We ran PBEsol (partly with r²SCAN force constants) + T-matrix and Boltzmann transport on Cu on C's site in 3C-SiC in F-43m (charge +3, Cu relaxed off the site, like an interstitial beside a vacancy, no free-carrier scattering) (remark: the same calculation in r2SCAN missed its lab check on dopants that give free carriers; the defect's scattering is probably a little low; may not be converged in the phonon mesh; rough, as it's largely extrapolated to long waves; from a small supercell, whose images affect the defect strongly) and found that its lattice thermal conductivity at 300 K (1e21 defects/cm³) is 57.8 W/(m K). We ran PBEsol (partly with r²SCAN force constants) + T-matrix and Boltzmann transport on substitutional Nb on the Zn site in rhombohedral indium gallium zinc oxide in R3m, no. 160 (ordered model, charge +3, no free-carrier scattering, 1e20 defects/cm³, averaged over directions) (remark: the same calculation in r2SCAN missed its lab check on dopants that give free carriers; the defect's scattering is probably a little low; the real, disordered material conducts heat much less well) and found that its lattice thermal conductivity at 300 K (free paths limited by boundaries to 20 nm) is 4.44 W/(m K), its lattice thermal conductivity at 300 K (free paths limited by boundaries to 100 nm) is 7.08 W/(m K) and its lattice thermal conductivity at 300 K (free paths limited by boundaries to 1000 nm) is 11.5 W/(m K). We ran r²SCAN + T-matrix and Boltzmann transport on substitutional Sn on the P site in zinc blende gallium phosphide in F4̄3m, no. 216 (charge -1, no free-carrier scattering) (remark: this method missed its lab check on dopants that give free carriers; the defect's scattering is probably a little low) and found that its lattice thermal conductivity at 300 K (1e17 defects/cm³) is 103 W/(m K), its lattice thermal conductivity at 300 K (1e18 defects/cm³) is 96.6 W/(m K), its lattice thermal conductivity at 300 K (1e19 defects/cm³) is 71.3 W/(m K), its lattice thermal conductivity at 300 K (1e20 defects/cm³) is 39.0 W/(m K) and its lattice thermal conductivity at 300 K (1e21 defects/cm³) is 17.5 W/(m K). When substitutional W on the B site in zinc blende boron phosphide (charge -1, no free-carrier scattering, 1e20 defects/cm³) is calculated with r²SCAN + T-matrix and Boltzmann transport (remark: this method missed its lab check on dopants that give free carriers), the lattice thermal conductivity at 300 K (free paths limited by boundaries to 20 nm) is 25.0 W/(m K), the lattice thermal conductivity at 300 K (free paths limited by boundaries to 100 nm) is 51.1 W/(m K) and the lattice thermal conductivity at 300 K (free paths limited by boundaries to 1000 nm) is 75.1 W/(m K). When a H interstitial defect in sapphire (alumina) (charge +1, no free-carrier scattering, 1e20 defects/cm³) is calculated with HSE06 (partly with r²SCAN force constants) + T-matrix and Boltzmann transport (remark: the same calculation in r2SCAN missed its lab check on dopants that give free carriers; the defect's scattering is probably a little low), the lattice thermal conductivity at 300 K (perpendicular to c) is 34.0 W/(m K) and the lattice thermal conductivity at 300 K (along c) is 35.4 W/(m K). We ran r²SCAN + T-matrix and Boltzmann transport on H on As's site in zinc-blende InAs in F-43m (charge +2, H relaxed off the site, like an interstitial beside a vacancy, no free-carrier scattering, 1e20 defects/cm³) (remark: this method missed its lab check on dopants that give free carriers; the host's gap nearly or wholly closes in this functional) and found that its lattice thermal conductivity at 300 K (with only the defect's mass change) is 20.8 W/(m K). We ran PBEsol (partly with r²SCAN force constants) + T-matrix and Boltzmann transport on P on N's site in wurtzite AlN in P63mc (charge +1, 1 unpaired electron, no free-carrier scattering, 1e20 defects/cm³, averaged over directions) (remark: the same calculation in r2SCAN missed its lab check on dopants that give free carriers; the defect's scattering is probably a little low; leaves out scattering by the defect's spin or reorientation; sensitive to a small gap between the defect's levels) and found that its lattice thermal conductivity at 300 K (with only the defect's force-constant change) is 97.3 W/(m K). When F on C's site in C in Fd-3m (charge -1, 2 unpaired electrons, no free-carrier scattering, 1e20 defects/cm³) is calculated with PBEsol (partly with r²SCAN force constants) + T-matrix and Boltzmann transport (remark: the same calculation in r2SCAN missed its lab check on dopants that give free carriers; leaves out scattering by the defect's spin or reorientation; from a small supercell, whose images affect the defect strongly), the lattice thermal conductivity at 300 K (with only the defect's mass change) is 1630 W/(m K) and the lattice thermal conductivity at 300 K (with only the defect's force-constant change) is 664 W/(m K). When substitutional As on the Ga site in alpha-gallium nitride (charge +2, no free-carrier scattering, 1e20 defects/cm³, averaged over directions) is calculated with PBEsol (partly with r²SCAN force constants) + T-matrix and Boltzmann transport (remark: the same calculation in r2SCAN missed its lab check on dopants that give free carriers; the defect's scattering is probably a little low), the lattice thermal conductivity at 300 K (free paths limited by boundaries to 20 nm) is 17.8 W/(m K), the lattice thermal conductivity at 300 K (free paths limited by boundaries to 100 nm) is 44.7 W/(m K) and the lattice thermal conductivity at 300 K (free paths limited by boundaries to 1000 nm) is 96.5 W/(m K). We ran HSE06 (partly with r²SCAN force constants) + T-matrix and Boltzmann transport on substitutional Mg on the Zn site in zinc blende ZnSe (neutral) (remark: the same calculation in r2SCAN missed its lab check) and found that its lattice thermal conductivity at 300 K (1e17 defects/cm³) is 17.5 W/(m K), its lattice thermal conductivity at 300 K (1e18 defects/cm³) is 17.5 W/(m K), its lattice thermal conductivity at 300 K (1e19 defects/cm³) is 17.4 W/(m K), its lattice thermal conductivity at 300 K (1e20 defects/cm³) is 16.1 W/(m K) and its lattice thermal conductivity at 300 K (1e21 defects/cm³) is 11.1 W/(m K). When Cr on Be's site in wurtzite BeO in P63mc (charge -1, 5 unpaired electrons, no free-carrier scattering, averaged over directions) is calculated with PBEsol (partly with r²SCAN force constants) + T-matrix and Boltzmann transport (remark: the same calculation in r2SCAN missed its lab check on dopants that give free carriers; the defect's scattering is probably a little low; leaves out scattering by the defect's spin or reorientation), the lattice thermal conductivity at 300 K (1e17 defects/cm³) is 370 W/(m K), the lattice thermal conductivity at 300 K (1e18 defects/cm³) is 363 W/(m K), the lattice thermal conductivity at 300 K (1e19 defects/cm³) is 310 W/(m K), the lattice thermal conductivity at 300 K (1e20 defects/cm³) is 156 W/(m K) and the lattice thermal conductivity at 300 K (1e21 defects/cm³) is 44.2 W/(m K). When substitutional Si on the Ga site in monoclinic gallium oxide (tetrahedral Ga site, charge +1, no free-carrier scattering, 1e20 defects/cm³, averaged over directions) is calculated with r²SCAN + T-matrix and Boltzmann transport (remark: this method missed its lab check on dopants that give free carriers; the defect's scattering is probably a little low), the lattice thermal conductivity at 300 K (free paths limited by boundaries to 20 nm) is 5.50 W/(m K), the lattice thermal conductivity at 300 K (free paths limited by boundaries to 100 nm) is 8.83 W/(m K) and the lattice thermal conductivity at 300 K (free paths limited by boundaries to 1000 nm) is 13.5 W/(m K).